Computed values

β-gallium oxide, chromium-for-gallium substitution, octahedral Ga site, charge +1, 2 unpaired electrons, no free-carrier scattering, 1e20 defects/cm³ by HSE06 (partly with r2SCAN force constants) + T-matrix and Boltzmann transport (remark: the same calculation in r2SCAN missed its lab check on dopants that give free carriers; the defect's scattering is probably a little low; leaves out scattering by the defect's spin or reorientation; the change in the bonds probably reaches beyond the atoms calculated; the longest shear waves are probably too slow) -> mean defect-induced phonon scattering rate at 1 THz 1.2 ns⁻¹
cleavage of the In–P bond by aqueous OH⁻ in the In(OH)2(H2O)-PH2 cluster model of InP, 4 further explicit waters, etchant at 1 mol/L, hydrolysis by PBE0-D3(BJ)/SMD//B3LYP-D4 (remark: this method missed its lab check; the change with temperature is unreliable; the metal has fewer neighbors than in many solids, so may react far more easily than its film; the metal may hold too few waters; ωB97M-V's barriers on metals are below measured ones) -> decadic logarithm of the Eyring–Polanyi rate per bond in s⁻¹ at 80 °C with etchant at 1 mol dm⁻³ -3.0
amorphous ternary oxide containing gallium and zinc in a mole ratio of 1 to 2, Zn atom (bonded to 5 O; 4.00 Å from the defect) at interstitial H (charge -1; as H on metal; nearest metals Zn at 1.6 Å, Zn at 1.6 Å, Ga at 3.0 Å, Zn at 3.5 Å and Zn at 3.6 Å) by r²SCAN (remark: not checked against measurements; a learned potential made the glass; usually not the lowest form at this charge; includes a lasting rearrangement of the glass; without the cell's charged background, about 0.2 eV higher per unit of positive charge; with the core hole its sign may differ) -> initial-state ΔBE(Zn 1s) vs. the Zn mean in the defect-free film -0.41 eV, initial-state contribution to the Zn 1s binding energy shift, referenced to the same atom with no defect present 0.06 eV
gaseous Ti(SH), name: (sulfanyl)titanium by G0W0@ωB97X-D3(BJ)//ωB97X-D3(BJ) (remark: not checked against measurements) -> binding energy of occupied level 7, counted from the highest, with levels of like energy grouped 13.0 eV, binding energy of occupied level 8, counted from the highest, with levels of like energy grouped 20.9 eV
gaseous AlH(OMe), name: hydrido(methoxo)aluminium by binary-encounter-Bethe (BEB) theory on G0W0 levels//ωB97X-D3(BJ) (remark: not checked against measurements) -> electron energy at the ionization cross section maximum 68 eV
reaction C5H6* → C5H5* + H* on the Al-terminated NiAl(100) surface by harmonic transition-state theory on r2SCAN+rVV10//rev-vdW-DF2 (remark: the same calculation in rev-vdW-DF2 missed its lab check on barriers) -> log10(k1/s⁻¹), forward step, T = 200 °C 2.9, log10(k1/s⁻¹), forward step, T = 300 °C 4.9, log10(k1/s⁻¹), forward step, T = 400 °C 6.3, log₁₀(k_−1/s⁻¹), reverse step, per site with θ = 1 for each reacting adsorbate, T = 300 °C 1.3, log10 of the reaction probability per gas-surface collision at 300 °C 0.0
MoF6 on a Si0.5Ge0.5(100) slab with Si-bound OH and Ge-bound H on each dimer, on alternating sides of the row, coverage 0.82 per nm², reacted: split into MoF5 (on Ge) and F (on Si), 1 Mo-F bond opened by rev-vdW-DF2//r2SCAN+rVV10 (remark: not checked against measurements; one random arrangement of the alloy; other products may be lower) -> adsorption energy with surface reaction, referenced to the gas-phase molecule (exothermic negative) -1.12 eV
amorphous In-Ga oxide (In:Ga = 1:5), O atom (bonded to 1 In and 2 Ga; 3.79 Å from the defect) at an O vacancy holding two H (charge +2; as one H on metal and a hydroxyl; the missing O was bonded to 1 In and 2 Ga; nearest metals Ga at 1.8 Å, Ga at 1.9 Å, In at 2.5 Å, Ga at 3.2 Å and Ga at 3.6 Å) by r²SCAN (remark: not checked against measurements; a learned potential made the glass; without the cell's charged background, about 0.2 eV higher per unit of positive charge; with the core hole its sign may differ) -> initial-state ΔBE(O 1s) vs. the O mean in the defect-free film 0.05 eV, initial-state contribution to the O 1s binding energy shift, referenced to the same atom with no defect present 0.26 eV